With r2SCAN, we obtain for alpha-mercurous molybdate an average of the 5 shortest interatomic distances from the Hg site of 2.571 Å.